Simulation summary

HSE predicts that substitutional bromine on the nitrogen site in monoclinic Al3YN4 in Cm (ordered compound, not a random alloy, Wyckoff site 2a, 4 × Al at d_avg = 2.02 Å, Δμ_i = 0 for every element i (relative to the pure element)) (remark: a lower state may be missing; not converged with the cell's size; not checked against measurements) has a formation energy with the Fermi level at midgap of -0.02 eV, a favored charge state for the Fermi level at the gap center of 2 e, a formation energy E_f of the defect with charge +2 for a Fermi level at the top of the valence band of -3.75 eV and a formation energy E_f of the defect with charge 0 for a Fermi level at the top of the valence band of 3.21 eV.
HSE gives Cl on Se's site in Ge4Se3S in P-1 (an ordered alloy, on the 2i site with 3 Ge neighbours at a mean 2.56 Å, with the pure elements as reservoirs) (remark: not checked against measurements) a formation energy with the Fermi level at midgap of 0.02 eV.
rev-vdW-DF2 with HSE06 band edges gives substitutional antimony on the cadmium site in CdTe (cadmium(II) telluride) (chemical potentials referenced to the elemental phases) (remark: not checked against measurements) a formation energy with the Fermi level at midgap of 1.65 eV and a favored charge state for the Fermi level at the gap center of 1 e.
HSE predicts that substitutional lead on the arsenic site in α-diarsenic triselenide (Wyckoff 4e, CN = 3 (Se), ⟨d⟩ = 2.43 Å, μ = μ(pure element) for each species) (remark: not checked against measurements) has a formation energy with the Fermi level at midgap of -0.24 eV, a favored charge state for the Fermi level at the gap center of -1 e, a formation energy E_f of the defect with charge +1 for a Fermi level at the top of the valence band of -0.33 eV and a formation energy E_f of the defect with charge -1 for a Fermi level at the top of the valence band of 0.78 eV.
rev-vdW-DF2 with HSE06 band edges gives an interstitial platinum atom in ordered Hf0.5Zr0.5O2 in Cmmm (chemical potentials referenced to the elemental phases) (remark: a lower state may be missing; not checked against measurements) a formation energy with the Fermi level at midgap of 4.29 eV and a favored charge state for the Fermi level at the gap center of 0.00 e.
rev-vdW-DF2 with HSE06 band edges predicts that substitutional platinum on the aluminum site in cubic ordered In0.25Al0.75P in P-43m (ordered compound, μ_i set to the pure elements) (remark: not checked against measurements) has a formation energy with the Fermi level at midgap of 2.32 eV and a favored charge state for the Fermi level at the gap center of 0.00 e.
HSE predicts that an interstitial silver atom in α-germanium(II) selenide in Pnma (chemical potentials referenced to the elemental phases) (remark: a lower state may be missing; not checked against measurements) has a formation energy with the Fermi level at midgap of 1.12 eV, a favored charge state for the Fermi level at the gap center of 1 e, a formation energy E_f of the defect with charge +1 for a Fermi level at the top of the valence band of 0.43 eV and a formation energy E_f of the defect with charge -1 for a Fermi level at the top of the valence band of 2.49 eV.
rev-vdW-DF2 with HSE06 band edges predicts that an interstitial phosphorus atom in cubic ordered In0.25Al0.75As in P-43m (ordered compound, μ_i set to the pure elements) (remark: a lower state may be missing; not checked against measurements) has a formation energy with the Fermi level at midgap of 2.76 eV and a favored charge state for the Fermi level at the gap center of 1 e.
HSE predicts that vanadium (V, which isn't a vacancy) on Sb's site in orthorhombic Sb2Se3 in Pnma (on the 4c site with 5 Se neighbours at a mean 2.84 Å, with the pure elements as reservoirs) (remark: a hybrid suits this metal reservoir poorly; not checked against measurements) has a formation energy with the Fermi level at midgap of -1.77 eV, a favored charge state for the Fermi level at the gap center of -1 e, a formation energy E_f of the defect with charge +1 for a Fermi level at the top of the valence band of -2.01 eV, a formation energy E_f of the defect with charge 0 for a Fermi level at the top of the valence band of -1.73 eV, a formation energy E_f of the defect with charge -1 for a Fermi level at the top of the valence band of -1.05 eV and a formation energy E_f of the defect with charge -2 for a Fermi level at the top of the valence band of 0.35 eV.
rev-vdW-DF2 with HSE06 band edges predicts that substitutional platinum on the tantalum site in orthorhombic tritantalum pentanitride (Wyckoff position 8f, coordinated by 6 N at 2.09 Å on average, all Δμ = 0) (remark: not checked against measurements) has a formation energy with the Fermi level at midgap of 6.84 eV and a favored charge state for the Fermi level at the gap center of -1 e.
r²SCAN with HSE06 band edges predicts that substitutional arsenic on the aluminum site in cubic ordered Ga0.75Al0.25P in P-43m (ordered compound, μ_i set to the pure elements) (remark: not checked against measurements) has a formation energy with the Fermi level at midgap of 3.26 eV and a favored charge state for the Fermi level at the gap center of 1 e.
HSE gives an interstitial titanium atom in orthorhombic Si2CN4 (silicon carbodiimide nitride) in Aea2 (chemical potentials referenced to the elemental phases) (remark: a lower state may be missing; a hybrid suits this metal reservoir poorly; not checked against measurements) a formation energy with the Fermi level at midgap of 0.69 eV, a favored charge state for the Fermi level at the gap center of 0.00 e, a formation energy E_f of the defect with charge +3 for a Fermi level at the top of the valence band of -4.99 eV, a formation energy E_f of the defect with charge +2 for a Fermi level at the top of the valence band of -4.40 eV, a formation energy E_f of the defect with charge +1 for a Fermi level at the top of the valence band of -2.17 eV and a formation energy E_f of the defect with charge 0 for a Fermi level at the top of the valence band of 0.69 eV.